r²SCAN predicts that hexagonal cesium magnesium trichloride in No. 194 (remark: without LO-TO splitting) has a highest phonon wavenumber at q = 0 (without LO–TO splitting) of 382 1/cm.
r²SCAN+D3(BJ) predicts that ordered In0.75Ga0.25Se0.75S0.25 in No. 160 ([1-100], [0001] shear strain component = +1.5%) (remark: without LO-TO splitting) has a highest phonon wavenumber at q = 0 (without LO–TO splitting) of 278 1/cm.
HISS gives Sn2Ge3C in No. 156 (remark: without LO-TO splitting) a highest phonon wavenumber at q = 0 (without LO–TO splitting) of 641 1/cm.
GGA-PBEsol gives OsB2 in P63/mmc (remark: without LO-TO splitting) a highest phonon wavenumber at q = 0 (without LO–TO splitting) of 720 1/cm.
GGA-PBEsol predicts that ordered Mg0.25Hg0.25Zn0.5S in No. 156 (remark: without LO-TO splitting) has a highest phonon wavenumber at q = 0 (without LO–TO splitting) of 374 1/cm.
GGA-PBEsol predicts that Ge5Si3 in Cm (-1% biaxial strain in the (010) plane) (remark: without LO-TO splitting) has a highest phonon wavenumber at q = 0 (without LO–TO splitting) of 411 1/cm.
MACE-MPA-0 (machine-learned potential) gives CuRbCs4O2Se in No. 123 (remark: without LO-TO splitting) a highest phonon wavenumber at q = 0 (without LO–TO splitting) of 606 1/cm.
MACE-MPA-0 (machine-learned potential) predicts that V6N in No. 162 (constrained to the Mn6N lattice) (remark: without LO-TO splitting) has a highest phonon wavenumber at q = 0 (without LO–TO splitting) of 678 1/cm.
r²SCAN gives Cd2CaRb2Te4 in No. 12 (constrained to the Cs2CaCd2Te4 lattice) (remark: without LO-TO splitting) a highest phonon wavenumber at q = 0 (without LO–TO splitting) of 184 1/cm.
PET-MAD-S 1.6 (machine-learned potential) gives ZnZr2Cd2 in No. 139 (remark: without LO-TO splitting) a highest phonon wavenumber at q = 0 (without LO–TO splitting) of 187 1/cm.
GGA-PBEsol predicts that CsKH2 in R3m (on the lattice of RbKH2) (remark: without LO-TO splitting) has a highest phonon wavenumber at q = 0 (without LO–TO splitting) of 794 1/cm.
r²SCAN predicts that TiWSi3C5 in No. 156 (-1.6% uniaxial strain parallel to [11-20]) (remark: without LO-TO splitting) has a highest phonon wavenumber at q = 0 (without LO–TO splitting) of 835 1/cm.
GGA-PBEsol gives CdZn4Te5 in P3m1 (+2% biaxial strain in the (0001) plane, other dimensions held) (remark: without LO-TO splitting) a highest phonon wavenumber at q = 0 (without LO–TO splitting) of 192 1/cm.
GGA-PBEsol gives HgMg2BN3 in No. 194 (remark: without LO-TO splitting) a highest phonon wavenumber at q = 0 (without LO–TO splitting) of 1740 1/cm.
HISS predicts that AuRb5O2Te in No. 123 (constrained to the Rb5AgO2Te lattice) (remark: without LO-TO splitting) has a highest phonon wavenumber at q = 0 (without LO–TO splitting) of 599 1/cm.
GGA-PBEsol predicts that ScRuZn2 in I4/mmm (remark: without LO-TO splitting) has a highest phonon wavenumber at q = 0 (without LO–TO splitting) of 282 1/cm.
GGA-PBEsol gives SnLiCsF6 in No. 149 (remark: without LO-TO splitting) a highest phonon wavenumber at q = 0 (without LO–TO splitting) of 543 1/cm.
r²SCAN+rVV10 predicts that CrCo2Se4 in No. 111 (remark: doubtful; without LO-TO splitting) has a highest phonon wavenumber at q = 0 (without LO–TO splitting) of 391 1/cm.
PET-MAD-S 1.6 (machine-learned potential) predicts that ordered InAs0.8Sb0.2 in No. 160 (-0.75% uniaxial strain parallel to [11-20]) (remark: without LO-TO splitting) has a highest phonon wavenumber at q = 0 (without LO–TO splitting) of 224 1/cm.
HSE gives rutile NbO2 in P42/mnm (on the lattice of MoO2) (remark: without LO-TO splitting) a highest phonon wavenumber at q = 0 (without LO–TO splitting) of 612 1/cm.
GGA-PBEsol predicts that β-tin in No. 141 (remark: without LO-TO splitting) has a highest phonon wavenumber at q = 0 (without LO–TO splitting) of 132 1/cm. In the lab, it shows a highest zone-centre phonon of 132.5 cm⁻¹ (β-Sn, Γ5 mode, neutron scattering).
PET-OMAD-S (machine-learned potential) predicts that GaSc3O in No. 221 (constrained to the Sc3AlO lattice) (remark: without LO-TO splitting) has a highest phonon wavenumber at q = 0 (without LO–TO splitting) of 520 1/cm.
GGA-PBEsol gives ZnMg5S2Se2Te2 in No. 1 (remark: without LO-TO splitting) a highest phonon wavenumber at q = 0 (without LO–TO splitting) of 335 1/cm.
GGA-PBEsol predicts that SnPb2SeS2 in No. 15 (remark: without LO-TO splitting) has a highest phonon wavenumber at q = 0 (without LO–TO splitting) of 212 1/cm.
r²SCAN predicts that Zn2Cd2Mg2SO5 in No. 5 (remark: without LO-TO splitting) has a highest phonon wavenumber at q = 0 (without LO–TO splitting) of 530 1/cm.
GGA-PBEsol gives MnCr2 in No. 63 (biaxial ε_∥ = +1.6%, (010) plane) (remark: without LO-TO splitting) a highest phonon wavenumber at q = 0 (without LO–TO splitting) of 329 1/cm.
r²SCAN gives ordered FrCs3Te1.5Se0.5 in No. 42 (remark: without LO-TO splitting) a highest phonon wavenumber at q = 0 (without LO–TO splitting) of 86 1/cm.
GGA-PBEsol predicts that TaNiF6 in No. 225 (remark: doubtful; without LO-TO splitting) has a highest phonon wavenumber at q = 0 (without LO–TO splitting) of 618 1/cm.
DFT-LDA gives InGeTe2 in No. 166 (-1% uniaxial strain parallel to [1-100]) (remark: without LO-TO splitting) a highest phonon wavenumber at q = 0 (without LO–TO splitting) of 150 1/cm.
MACE-MPA-0 (machine-learned potential) gives Mn2RuAl3 in P4/mmm (remark: without LO-TO splitting) a highest phonon wavenumber at q = 0 (without LO–TO splitting) of 351 1/cm.
GGA-PBEsol gives SnHf3 in No. 223 (remark: without LO-TO splitting) a highest phonon wavenumber at q = 0 (without LO–TO splitting) of 207 1/cm.
rVV10 predicts that ordered PtS0.25Se1.75 in No. 156 (remark: without LO-TO splitting) has a highest phonon wavenumber at q = 0 (without LO–TO splitting) of 285 1/cm.